LaBi4ScO9 (space group Cm) was studied in BEEF-vdW, where its average electron effective mass equals 0.46 m₀.

Ba3SnO4 (space group Amm2) was studied in GGA-PBEsol (remark: doubtful: two programs disagree under PBEsol), where its average electron effective mass equals 1.05 m₀.

BaSrTiS4 (space group P21/m) was studied in GGA-PBEsol, where its average electron effective mass equals 1.04 m₀.

Within r²SCAN, H4MnNBr3 (space group P63) (remark: not the ground state; doubtful) is found to have an average electron effective mass of 1.92 m₀.

CdBr3 (space group C2) was studied in r²SCAN (remark: doubtful: it relaxed to a cell whose proportions differ from the given one's by over 8%), where its average electron effective mass equals 1.23 m₀.

Within r²SCAN, lithium orthoniobate (Li3NbO4) (space group P2/c) is found to have an average electron effective mass of 1.71 m₀.

ScIn2B2N5 (space group R3m) was studied in r²SCAN, where its average electron effective mass equals 0.24 m₀.

BI3 (space group P63/m) (at 4 GPa) was studied in r²SCAN, where its average electron effective mass equals 0.89 m₀.

Within r²SCAN, Ca2AsI (space group P3m1) (+1.12% shear strain between [0001] and [1-100]) (remark: doubtful) is found to have an average electron effective mass of 0.76 m₀.

Ruddlesden–Popper Sr3Ti2O7 was studied in LDA, where its average electron effective mass equals 0.56 m₀.

Within LDA, C3H6N8 (space group P-1) (at 0.5 GPa) (remark: doubtful) is found to have an average electron effective mass of 4.24 m₀.

Within optB88-vdW, SrBa2Te3 (space group P-3m1) is found to have an average electron effective mass of 0.35 m₀.

Within GGA-PBEsol, CsH5P2O8 (space group P-1) (-1.5% biaxial strain in the (100) plane) is found to have an average electron effective mass of 0.50 m₀.

Within HSE06, NaCaIrH6 (space group P4/nmm) (-0.8% biaxial strain in the (001) plane) is found to have an average electron effective mass of 0.53 m₀.

Rb2BaSiSe4 (space group I-42m) was studied in SG4, where its average electron effective mass equals 0.30 m₀.

Within GGA-PBEsol, Ba3Sc2Bi4 (space group C2/m) (remark: doubtful: the gap is so narrow that the bands may be inverted) is found to have an average electron effective mass of 1.02 m₀.

Mg3Sc2O6 (space group R3m) (on the lattice of Mg3Ga2O6) was studied in optPBE-vdW, where its average electron effective mass equals 0.72 m₀.

Within r²SCAN, N-niobium(V) oxide (space group C2/m) (-3.6% biaxial strain in the (001) plane, other dimensions held) (remark: doubtful: the cell isn't fully relaxed) is found to have an average electron effective mass of 0.83 m₀. Experimentally, unstrained Nb2O5 (phase not stated) has an electron mass of 3 m_e (density-of-states).

Within GGA-PBEsol, FeSbSe (space group P21/c) is found to have an average electron effective mass of 0.76 m₀.

calcium pyroniobate (Ca2Nb2O7) (space group C2/m) was studied in rSCAN (remark: doubtful), where its average electron effective mass equals 2.40 m₀.

CsRbAs2O5 (space group P1) was studied in r²SCAN, where its average electron effective mass equals 1.15 m₀.

Within LDA, Ge6SSe2Te3 (space group C2/m) (remark: doubtful: the gap is so narrow that the bands may be inverted) is found to have an average electron effective mass of 0.09 m₀.

Within GGA-PBEsol, Na6AsPS8 (space group Pm) (+2% uniaxial strain along [001], other dimensions held) (remark: doubtful) is found to have an average electron effective mass of 1.81 m₀.

BaSn2O3 (space group C2/c) was studied in r²SCAN (remark: doubtful), where its average electron effective mass equals 0.59 m₀.